First-principles data

At the DFT-HSE06 level, the (110) face of Sc5IrNi4 intermetallic [P4/mmm] (8.8 Å slab) shows a WF of 3.66 eV.
According to DFT-PBEsol, a (001) film of Hf2Ta3 (about 9 Å thick ({433} on the underlying cubic axes), with Ti for the outermost Hf) has a WF of 3.64 eV.
According to optB88-vdW, the (010) face of lanthanum yttrium arsenide (LaY5As6) [C2/m] (12.3 Å slab) has a WF of 3.94 eV.
According to DFT-HSE06, the (10-10) face of Hf3Rh2NiGa3 intermetallic [P-62m] (6.1 Å slab) has a WF of 3.97 eV.
At the DFT-r2SCAN level, the (110) face of V3Au2 intermetallic [I4/mmm] (6.5 Å slab) shows a WF of 4.68 eV.
According to DFT-HSE06, the (001) face of FeNi2 intermetallic [Cmcm] (8.7 Å slab) (remark: doubtful: the cells may be in different spin or electronic states, so their differences needn't come from the stated change) has a WF of 4.25 eV.
At the DFT-HSE06 level, the (11-20) face of Nb3TiC2Ge2 [P3m1] (4.7 Å slab) shows a WF of 3.78 eV.
At the DFT (LDA) level, the (100) surface of Ag2H2F5 [Immm] (5.3 Å film) shows a WF of 7.10 eV.
According to DFT-r2SCAN, a freestanding sheet of molybdenum rhenium sulfide (MoReS4) [Pc] (1 layer thick) has a WF of 4.52 eV.
At the r2SCAN+rVV10 level, a freestanding sheet of tin telluride (Sn2Te3) [R-3m] (1 layer thick) (remark: doubtful) shows a WF of 4.93 eV.
According to DFT-PBEsol, the (100) face of SrZn2GeSi [I4mm] (4.3 Å slab) has a WF of 3.49 eV.
According to DFT-r2SCAN, a freestanding sheet of vanadium molybdenum niobium sulfide (VMoNbS6) [Cm] (number of layers: 2) (remark: doubtful) has a WF of 5.96 eV.